Calculated properties

crystal & space group & functional & calculated minimum vertical gap between the valence and conduction bands [eV] \\
\hline
K$_{2}$CuMnSe$_{4}$ & Fddd & hybrid DFT (HSE06) & 0.31 \\